Computed values

| formula | symmetry | method | remark | result |
|---|---|---|---|---|
| Ba2AgNiSb2 | P-6m2, no. 187 | MACE-MPA-0 (machine-learned potential) | - | modulus of rigidity (Hill average) 23.80 GPa; E_Hill 60.60 GPa; elastic constant C11 90.36 GPa; elastic constant C12 44.02 GPa; elastic constant C13 24.49 GPa; elastic constant C33 54.77 GPa |
| CdMn3Se2Te2 | R3m, no. 160 | MACE-MPA-0 (machine-learned potential) | not the ground state | modulus of rigidity (Hill average) 13.39 GPa; E_Hill 36.09 GPa; elastic constant C11 60.93 GPa; elastic constant C12 31.16 GPa; elastic constant C13 27.17 GPa; elastic constant C33 63.07 GPa |
| HgIn2O4 | Fd-3m | DFT (r2SCAN) | - | modulus of rigidity (Hill average) 40.76 GPa; E_Hill 111.6 GPa; elastic constant C11 174.8 GPa; elastic constant C12 124.7 GPa; elastic constant C44 56.46 GPa |
| C7H3F2N | P21/m | r2SCAN+D3(BJ) | - | modulus of rigidity (Hill average) 4.72 GPa; E_Hill 12.44 GPa; ν (Hill average) 0.319 |